DFT results

optB86b-vdW on r²SCAN geometries gives vacancy-mediated Nb diffusion in Ti2AlC (space group P63/mmc) (on the Al sublattice, in a pair with one Al vacancy) (remark: the same calculation in r2SCAN missed its lab check; an upper bound) an activation energy of diffusion at a fixed vacancy concentration of 0.55 eV.
r²SCAN with semicore states gives an In atom (bonded to 5 O at 2.02 to 2.27 Å) in amorphous In-Ga mixed oxide with a molar In-to-Ga ratio of 1:1 (defect-free quenched configuration #6) (remark: such values missed their lab check, which had only other elements; a learned potential made the glass) a quadrupole coupling C_Q of ¹¹⁵In of 282 MHz.
rev-vdW-DF2 predicts that an ordered monolayer of the alkyne C8H6 (R-C≡CH → RCC* + ½ H2, R = phenyl) on bare NiAl(110) (remark: not checked against measurements; a small difference, which magnifies errors) has a reaction energy per added molecule (on going from 3.46 to 4.33 per nm², negative if favourable) of -1.4 eV.
r²SCAN with semicore states gives a Ga atom (bonded to 4 O at 1.81 to 1.88 Å) (the 2nd highest in coupling of 3 such) in a-InGaZnO (In:Ga:Zn = 1:2:1) (defect-free quenched configuration #6) (remark: such values missed their lab check; a learned potential made the glass) a quadrupole coupling C_Q of ⁷¹Ga of 13.3 MHz.
r²SCAN-D4/SMD//B3LYP-D4 predicts that Hf silicate Si-O scission by F⁻(aq) (cluster model Si(OH)3-OHf(OH)3) (extra explicit waters: 3, etchant: 1 M, mechanism: associative) (remark: this method missed its lab check; the metal has fewer neighbors than in many solids, so may react far more easily than its film; the metal may hold too few waters; forms with a further bridge, which can be much lower, were left out) has a Gibbs energy barrier at 25 °C (largest rise from the reactants or any minimum reached first) of 55.2 kJ/mol and a log10 of the Eyring rate per bond in s⁻¹ (25 °C, 1 mol/L of etchant) of 3.1.
r²SCAN+rVV10 predicts that a 5-atom Mn cluster on monolayer MoTe2 (lowest flat-lying form) (remark: its magnetic state differs between methods; the flat form isn't level) has a shortest Mn-Mn distance within the cluster of 2.58 Å, a shortest distance to a surface Te atom of 2.61 Å, a net Bader charge on the cluster of 1.52 e, a net Hirshfeld spin moment on the cluster of 6.7 μB and an adhesion energy against the free cluster frozen in this shape (positive if bound) of 3.17 eV.
optB88-vdW//rev-vdW-DF2 predicts that the reaction ScCp3* → ScCp2* + (Cp)* on Al/Sc-terminated Al3Sc(111) precovered with 3.4 C2H5 per nm² (slab cell with a surface area of 2.03 nm²) (remark: the same calculation in rev-vdW-DF2 missed its lab check on clean surfaces' barriers; the layer rearranges into a higher form than its reference, and a lower one may exist; only an estimate, as no saddle converged) has an activation barrier from the adsorbed reactant of 0.00 eV.
HSE06 gives a Zr_Hf-Ba_Hf pair in monoclinic HfO2 (charge -1, spin 1/2, about C1 symmetry, nucleus: O with 2 Hf at 2.00 to 2.07 Å, 1 O at 2.04 Å and 1 Ba at 2.45 Å, 2.04 Å from the atom with the most spin) (remark: this charge is never the stable one) a net p spin on the atom (in its PAW sphere) of 0.384 electrons.